Q: What does r²SCAN give for the point defect La_{Al} in ScAl (Pm3̄m) (remark: not checked against measurements; may not be converged with the cell's size)?
A: The defect formation energy of dissolved La, chemical potentials fixed by bulk La and bulk Al is 2.80 eV.